Computed values

1. hexagonal Nb2CrFe3 (P63/mmc), (10-10) facet, 8.3-Å-thick slab: DFT (r2SCAN) (remark: doubtful) electronic DOS in a window of about ±0.2 eV centered on the Fermi energy 0.952 states/eV per atom, spin polarisation in the vicinity of the Fermi level -8.16 %, max. atomic spin moment ms 2.863 μ_B
2. orthorhombic InGaPAs (Pmm2), (010) facet, 10.2-Å-thick slab: hybrid DFT (HSE06) ionisation energy 5.24 eV
3. LuPtSn (P-62m), (10-10) surface, 19.1 Å film: HISS E_vac − EF 3.57 eV
4. orthorhombic RuFeIr4 (Pmmm), (110) facet, 6.5-Å-thick slab: DFT (r2SCAN) (remark: doubtful: it includes the strain energy of another functional's geometry) surface energy 2.33 J/m2
5. tetragonal Ag4Cl3Br (I-42m), Cl-site S (S_{Cl}) (site 2 of 2), substitution level 1/12: DFT (r2SCAN) substitution energy E_sub 1.60 eV
6. monoclinic VSnPtSe6 (Cm), 2D sheet, 2 monolayers: HSE06+D3(BJ) ionisation energy 5.97 eV
7. monoclinic Pt5Ge (C2/m): DFT-PBEsol elastic Debye temperature θD 236.6 K
8. monoclinic ZnN6 (C2): r²SCAN-L calculated max. energy gap near EF 3.717 eV, calculated electronic gap between occupied and empty levels 3.717 eV
9. Nb4Rh (R-3m): DFT (r2SCAN) electronic DOS in a window of about ±0.2 eV centered on the Fermi energy 0.785 states/eV per atom
10. tetragonal VAu3 (P4/nmm), (110) facet, 4.4-Å-thick slab: DFT-PBEsol electronic DOS in a window of about ±0.2 eV centered on the Fermi energy 0.686 states/eV per atom
11. tetragonal Rh5NiS8 (I-4m2), neutral S vacancy (V_{S}) (next to 4 Rh), 28-site supercell, all Δμ = 0 relative to the elemental phases: hybrid DFT (HSE06) (remark: doubtful: it includes the strain energy of another functional's geometry) formation energy E_f 2.38 eV
12. InSbSe3, neutral Se vacancy (V_{Se}) (next to 1 In and 2 Sb) in a sheet, 20 atoms per supercell: hybrid DFT (HSE06) electron affinity (EA) 4.64 eV
13. rhombohedral NiCuAl2 (R3m), (11-20) facet, 5.5-Å-thick slab: DFT (r2SCAN) (remark: doubtful) electronic DOS in a window of about ±0.2 eV centered on the Fermi energy 0.606 states/eV per atom
14. rhombohedral HfZr3V3N7 (R3m), vanadium-site Sn (Sn_{V}) (site 1 of 3), 16.7% Sn-doped: DFT-PBEsol electronic DOS in a window of about ±0.4 eV centered on the Fermi energy 0.482 states/eV per atom
15. Nb2VC2 (C2/m), (001) surface, 5.5 Å film: hybrid DFT (HSE06) E_vac − EF 3.10 eV
16. rhombohedral Ta2NiAl3 (R-3m), Ni-site Ag (Ag_{Ni}), substitution level 1/4: PBEsol+DMFT largest paramagnetic-state d-shell local moment at long times 0.050 μ_B, largest equal-time local magnetic moment of any d shell 0.985 μ_B
17. orthorhombic Mg6Zn2Se5STe2 (Fmm2): DFT-PBEsol (remark: doubtful) direction-averaged hole mass mh (harmonic mean) 0.676 m_e
18. hexagonal MoGe2 (P6222), (0001) facet, 11.2-Å-thick slab: MACE-MPA-0 (machine-learned potential) surface energy 1.11 J/m2
19. BaZnAl2 (R-3m): hybrid DFT (HSE06) calculated energy gap 0.00 eV
20. tetragonal TiCu4ZnAl2 (P4/mmm), neutral Al vacancy (V_{Al}) (next to 8 Cu and 4 Ti), 32 atoms per supercell: DFT-PBEsol electronic DOS in a window of about ±0.4 eV centered on the Fermi energy 0.475 states/eV per atom
21. rhombohedral In4GaAl2As7 (R3m): hybrid DFT (HSE06) calculated max. energy gap near EF 0.703 eV, calculated electronic gap between occupied and empty levels 0.703 eV
22. orthorhombic Sc2Ag3Ga2 (Cmmm): hybrid DFT (HSE06) (remark: doubtful: it includes the strain energy of another functional's geometry) formation enthalpy -0.35 eV/atom
23. tetragonal Sc4CNO2 (I4/mmm), neutral O vacancy (V_{O}), 40-site supercell, all Δμ = 0 relative to the elemental phases: SevenNet-l3i5 (machine-learned potential) formation energy E_f 6.68 eV
24. rhombohedral Ba2PrSbO6 (R-3): HSE12s net magnetization 0.20 μB per atom